Relaxed structures from a DFT study of a free-standing 0.84 nm thick (110) film of ZrSi2 (Cmcm); 14 atomic layers, both faces Si-terminated and cut 0.37 Å above the next Si layer

They can include metastable forms, forms that only their symmetry keeps from distorting, and reference structures, such as a clean host or a free molecule. Many lattices were held, and may come from another functional.

A film (10 Si and 4 Zr atoms), relaxed in PBEsol:
14
Lattice="3.664 0 0 0 7.6568 0 0 0 22.5" pbc="T T F"
Si 0.916 6.809 7.438
Si 2.748 5.398 7.754
Si 0.916 2.721 8.71
Zr 2.748 0.578 9.081
Zr 0.916 5.269 9.856
Si 2.748 3.148 10.297
Si 0.916 0.317 11.052
Si 2.748 6.451 11.448
Si 0.916 3.621 12.203
Zr 2.748 1.499 12.644
Zr 0.916 6.19 13.419
Si 2.748 4.047 13.79
Si 0.916 1.37 14.746
Si 2.748 7.616 15.062

A film (10 Si and 4 Zr atoms), relaxed in r2SCAN:
14
Lattice="3.664 0 0 0 7.6568 0 0 0 22.5" pbc="T T F"
Si 0.916 6.871 7.353
Si 2.748 5.524 7.692
Si 0.916 2.728 8.717
Zr 2.748 0.599 9.077
Zr 0.916 5.267 9.81
Si 2.748 3.138 10.286
Si 0.916 0.303 11.07
Si 2.748 6.466 11.43
Si 0.916 3.63 12.214
Zr 2.748 1.501 12.69
Zr 0.916 6.169 13.423
Si 2.748 4.041 13.783
Si 0.916 1.244 14.808
Si 2.748 7.554 15.147
